Simulation summary

crystal & space group & case & functional & remark & interatomic distance of the most elongated Si-O neighbor pair at 20% strain in tension [Å] \\
\hline
SiO$_{2}$ & P4$_{2}$/mnm & rutile-type, tension parallel to [110] (other stress components fully relaxed) & r2SCAN meta-GGA & past the first instability in r2SCAN & 2.375 \\